BiITe on MoSe2 | r2SCAN+rVV10 with HSE06 band edges (remark: this method failed a lab check: barrier for holes) | valence band offset ΔEv (positive if lower in BiITe) 0.105 eV
PbBi2Te4 on Bi2Te2S | r2SCAN+rVV10 with HSE06 band edges (remark: this method failed a lab check: barrier for holes) | valence band offset ΔEv (positive if lower in PbBi₂Te₄) -0.036 eV
bilayer with CdI₂ on top of BiI₃ | r2SCAN+rVV10 with HSE06 band edges (remark: this method failed a lab check: barrier for holes) | valence band offset ΔEv (positive if lower in CdI₂) -0.124 eV
bilayer with MoSi₂N₄ on top of Bi₂Te₂Se | r2SCAN+rVV10 with HSE06 band edges (remark: this method failed a lab check: barrier for holes) | valence band offset ΔEv (positive if lower in MoSi₂N₄) 0.424 eV
BiTeBr on ZrS2 | r2SCAN+rVV10 with HSE06 band edges (remark: this method failed a lab check: barrier for holes) | valence band offset ΔEv (positive if lower in BiTeBr) -0.084 eV
bilayer with SnS on top of BiTeI | r2SCAN+rVV10 with HSE06 band edges (remark: unreliable, as it has next to no gap; this method failed a lab check: barrier for holes) | valence band offset ΔEv (positive if lower in SnS) -1.160 eV